{"formula": "monoclinic Li2NiFeO4", "sg": "P2/m", "xc": "r2SCAN+U", "remark": "the magnetic order is undecided", "net spin moment [μ_B/atom]": 0.75}
{"formula": "ZrTiRu4Sn2", "sg": "P4/mmm", "case": "temperature: 300", "xc": "Boltzmann equation in r2SCAN", "average relative linewidth ⟨Γ/ω⟩ at 300 K from the r2SCAN phonon Boltzmann equation [%]": 0.30, "r2SCAN BTE coherent share of κ_lat at 300 K [%]": 1.00}
{"formula": "monoclinic platinic sulfate", "sg": "C2/m", "xc": "r2SCAN+rVV10", "lattice contribution to the thermal conductivity at 300 K, maximized over direction (Boltzmann equation, r2SCAN functional) [W/(m K)]": 13.28}
{"formula": "monoclinic Ti2NbWC4", "sg": "P2/m", "xc": "r2SCAN", "ΔE_f [eV per atom]": -0.67}
{"formula": "Li5CaLaTe2", "sg": "P4/nmm", "case": "(001) surface", "xc": "r2SCAN", "surface energy γ [J/m^2]": 0.32}
{"formula": "tetragonal ordered ZnGe0.5Si0.5As2", "sg": "I-42m", "xc": "r2SCAN+rVV10", "volumetric mass density [g/cm³]": 5.07, "energy relative to competing phases [meV per atom]": 34, "cohesive energy (E_coh) [eV per atom]": 3.27}
{"formula": "orthorhombic Zr2BN", "sg": "Cmcm", "xc": "r2SCAN", "volumetric mass density [g/cm³]": 6.68, "energy relative to competing phases [meV per atom]": 45, "cohesive energy (E_coh) [eV per atom]": 6.96, "DOS at E_F [per eV per atom]": 0.30}
{"formula": "orthorhombic disodium dimolybdate", "sg": "Cmce", "xc": "r2SCAN", "ΔE_f [eV per atom]": -2.21, "measured": "formation enthalpy -2245.1 kJ/mol, or -2.1153 eV/atom (298 K)"}
{"formula": "Ag7HgZrTa7O24", "sg": "R3", "xc": "r2SCANh", "remark": "without LO-TO splitting", "top zone-centre optical mode [cm-1]": 923}
{"formula": "orthorhombic CoNi3Be5", "sg": "Cmmm", "xc": "r2SCAN", "incompressibility [GPa]": 193}
{"formula": "hexagonal molybdenum(IV) oxide", "sg": "P6_3/mmc", "xc": "HSE06", "computed band-gap energy [eV]": 1.18}
{"formula": "monoclinic AgBi8Cu7O8Se2S6", "sg": "Pm", "xc": "r2SCAN+rVV10 with the gap of HSE06, with independent particles", "film k at 248 nm": 1.61, "n_film(248 nm)": 2.82}